Formula & Symmetry & System & Theory & Remark & Result \\
\hline
ordered Hf₀.₇₅Zr₀.₂₅O₂ & No. 25 & Bi-for-Hf substitution (site 1 of 2), 1 out of 6 & r2SCAN & - & total magnetization of the cell 1 μB; largest single-site spin moment (m_max) 0.136 μB \\
RuCoAl2 & P4/mmm & (110) surface, 6.2 Å film & PBEsol & - & γ_surf 2.45 J/m^2 \\
CoPtCu & P3m1 & (11-20) surface, 4.0 Å film & r2SCAN & - & density of states within about 0.2 eV of the Fermi energy 0.772 states/eV per atom; spin polarization near E_F -52.85 %; largest single-site spin moment (m_max) 2.126 μB \\
Pb4TeSe3 & Pm-3m & - & PET-OMat-S (machine-learned potential) & - & mixing enthalpy with respect to Fm3̄m PbSe and Fm3̄m PbTe 21.66 meV/atom \\
Sc₂Si₃Y₂ & No. 187 & (112̄0) slab, thickness t = 11.8 Å & r2SCAN & doubtful: it includes the strain energy of another functional's geometry & γ_surf 1.08 J/m^2 \\
Ge₃Si₂Sn & No. 44 & (010) slab, H-terminated 6.1 Å slab & PBE0@PBE & - & calculated minimum vertical band gap 2.427 eV \\
Sc3InN4 & R-3m & (11-20) surface, 6.5 Å film & optB88-vdW & - & EA 3.36 eV \\
ordered Ga₀.₅Al₀.₅ & No. 6 & - & PBE+D3 & - & density of states within about 0.4 eV of the Fermi energy 0.361 states/eV per atom \\
GaIn₂P₃ & No. 119 & (100) slab, thickness t = 10.1 Å & SevenNet-0 (machine-learned potential) & - & γ_surf 0.56 J/m^2 \\
As₂Co₂Sr & No. 139 & - & AM05 & - & mean atomic volume 17.6 Å³ per atom \\
Mo₂W & No. 12 & (010) slab, thickness t = 8.9 Å & r2SCAN & doubtful: it includes the strain energy of another functional's geometry & γ_surf 3.22 J/m^2 \\
hexagonal sodium antimonide & No. 194 & Mg-for-Na substitution (11-fold site), 1 out of 18 & PBE & doubtful: it includes the strain energy of another functional's geometry & substitution energy E_sub 1.03 eV \\